- Sn3Ge3C2 (R3m): DFT (PBE) (remark: doubtful: it includes the strain energy of another functional's geometry) enthalpy of formation 0.63 eV/atom
- Ca3PbF8 (P4/mmm), Bi substituting for Pb, 1 in 4: DFT (PBE) (remark: doubtful) net spin magnetization integrated over the cell 0.333 μ_B, largest local spin magnetic moment μ_spin 0.057 μ_B
- CdSnSbBi (R3m), (11-20) surface, 4.7 Å film: PBE+D3(BJ) ionization potential (IP) 4.52 eV
- As1 Ga2 P1 (100) surface (No. 115), 9.8 Å thick film: DFT (PBEsol) surface energy σ 0.78 J/m^2
- Al5 Ni2 Pt1 Ru2 (110) surface (No. 123), 4.3 Å thick film: r2SCAN+rVV10 (remark: doubtful) density of states N(E) averaged over approximately E_F ± 0.2 eV 0.614 states/eV per atom
- TaIn (Pm-3m): PET-MAD-S 1.6 (machine-learned potential) volume per atom 19.3 Å3/atom
- Hf4ZrTiN4 (Pm): DFT (PBEsol) volume per atom 13.3 Å3/atom
- Br5 Cd1 Hg3 I3 (No. 25), Cd(Hg)^0 (next to 2 Br and 2 I), calculated in a cell of 24 atoms: PBE+D3(BJ) average outward movement of the atoms coordinating the defect site -0.030 Å, max. displacement of host atoms 0.053 Å
- HfTiN2BrCl (Pm): PBE+D3(BJ) ΔH_mix relative to HfTiN2Cl2 (P21/m) and HfTiN2Br2 (P21/m) 1.583 meV per atom
- S1 Te1 W1 (No. 12), isolated sheet, 1 layer thick: RPBE computed minimum direct band gap 1.478 eV
- thiospinel ZnCo2S4, F(i)^0, calculated in a cell of 28 atoms: HSE06 hybrid DFT net spin magnetization integrated over the cell 1 μ_B, largest local spin magnetic moment μ_spin 0.917 μ_B
- greenockite (cadmium monosulfide), (11-20) surface, 4.1 Å thick film: DFT (PBE) (remark: doubtful: it includes the strain energy of another functional's geometry) surface energy σ 0.36 J/m^2
- cuprite red copper oxide, Mn(Cu), 1-in-32 replacement: PBE+U (remark: doubtful: the moment doesn't fit the electron count, so bands are partly filled on this k-mesh) net spin magnetization integrated over the cell 4.25 μ_B, largest local spin magnetic moment μ_spin 4.357 μ_B
- S1 Se1 Ti2 (100) surface (No. 44), 10.0 Å thick film: DFT (PBE) density of states N(E) averaged over approximately E_F ± 0.2 eV 0.771 states/eV per atom
- wolfram: DFT (PBE) density of states N(E) averaged over approximately E_F ± 0.4 eV 0.475 states/eV per atom
- Si2CGe (P-4m2), (100) surface, 15.6 Å film: DFT (PBEsol) nearest-neighbor distance averaged over all atoms 2.056 Å, slab thickness between the outermost nuclei 15.54 Å, shortest interatomic distance d_min 1.828 Å
- Ge1 Pd1 Ti1 (10-10) surface (No. 189), 3.8 Å thick film: vdW-DF-cx (remark: doubtful: it includes the strain energy of another functional's geometry) surface energy σ 1.98 J/m^2
- rutile vanadium(IV) oxide (100) surface (No. 136), 6.9 Å thick film: DFT (PBE) nearest-neighbor distance averaged over all atoms 1.842 Å, slab thickness between the outermost nuclei 6.543 Å, shortest interatomic distance d_min 1.788 Å
- In2 N1 P1 (11-20) surface (No. 156), 7.8 Å thick film: DFT-LDA electron affinity χ 4.92 eV
- β-trisilicon tetranitride, Al(Si), 1-in-12 replacement: r2SCAN meta-GGA (remark: doubtful: the moment doesn't fit the electron count, so bands are partly filled on this k-mesh) net spin magnetization integrated over the cell 0.777 μ_B, largest local spin magnetic moment μ_spin 0.173 μ_B
- S1 Se7 W4 (No. 156), V(W)^0 (site 2 of 4), calculated in a cell of 36 atoms: DFT-LDA net spin magnetization integrated over the cell 0.091 μ_B, largest local spin magnetic moment μ_spin 0.015 μ_B
- ZrGe2O6 (C222): DFT (PBEsol) average electron effective mass 0.84 m_0
- diindium trisulfide (No. 167): DFT-LDA (remark: doubtful) computed width of the largest electronic gap close to E_F 0.573 eV, computed highest occupied to lowest unoccupied eigenvalue gap 0.573 eV [experimental value: In2S3 (β, I41/amd): band gap = 2.1 eV (indirect)]
- Se1 Te1 W1 (No. 164), isolated sheet, 2-layer slab: DFT-LDA (remark: doubtful) ionization potential (IP) 5.58 eV
- MgNi2P (Pnma), (100) surface, 12.8 Å film: r2SCAN meta-GGA work function φ 3.43 eV
- Mo1 Nb1 S4 (No. 164), V(Mo)^0, calculated in a cell of 36 atoms: GFN1-xTB (tight binding) density of states N(E) averaged over approximately E_F ± 0.4 eV 0.550 states/eV per atom
- 1T-platinum(IV) selenide (No. 164), isolated sheet, 3-layer slab: rev-vdW-DF2 work function φ 4.97 eV
- Au1 Cu1 Sn2 (No. 156), Pb(Sn) (site 3 of 6), 16.7% Pb doping: PBE+D3 density of states N(E) averaged over approximately E_F ± 0.4 eV 0.339 states/eV per atom
- GeSi2 (P-3m1), Ga substituting for Ge, 1 in 8: PET-MAD-S 1.6 (machine-learned potential) substitution energy 0.11 eV
- gallium monosulfide, isolated sheet: PW91 electron affinity χ 3.76 eV
- 1T-VTe2 (P-3m1), sheet, 3 layers: DFT-LDA computed energy band gap 0.00 eV
- MgZnTeSe (R3m): MACE-MPA-0 (machine-learned potential) (remark: doubtful: the cell and its end members may not have kept one structure) ΔH_mix relative to MgZnSe2 (R3m) and MgZnTe2 (R3m) 76.14 meV per atom